First-principles data

Calculations on Sc2GaAl (space group Pmma) with r²SCAN yield an enthalpy of formation of -0.55 eV per atom.
Calculations on C1 Ca1 Si2 W2 (space group No. 123) with r²SCAN yield an enthalpy of formation of -0.25 eV per atom.
With r2SCAN+rVV10, we obtain for C12H18CuN4O4 (space group No. 4) an enthalpy of formation of -0.30 eV per atom.
With r²SCAN, we obtain for Mo1 O8 Si1 Y2 (space group No. 82) an enthalpy of formation of -3.18 eV per atom.
With r2SCAN+rVV10, we obtain for C12H10Li2O6 (space group No. 15) an enthalpy of formation of -0.66 eV per atom.
Calculations on potassium beryllium oxalate (K2Be(C2O4)2) (space group No. 62) with r²SCAN yield an enthalpy of formation of -1.70 eV per atom.
With r²SCAN, we obtain for Al1 Ge6 Nd2 (space group No. 12) an enthalpy of formation of -0.49 eV per atom.
With r2SCAN+rVV10, we obtain for C14H16O2Pd (space group C2221) an enthalpy of formation of -0.10 eV per atom.
Calculations on Ba3In2Sn2 (space group C2/m) with r²SCAN yield an enthalpy of formation of -0.69 eV per atom.
Calculations on Bi2 Cl2 S1 Te1 (space group No. 156) with r2SCAN+rVV10 yield an enthalpy of formation of -0.73 eV per atom.
Calculations on Hg1 Na2 Sn1 Te4 (space group No. 5) with r2SCAN+rVV10 yield an enthalpy of formation of -0.51 eV per atom.
Calculations on RhPSe (space group Pmn21) with r²SCAN yield an enthalpy of formation of -0.71 eV per atom.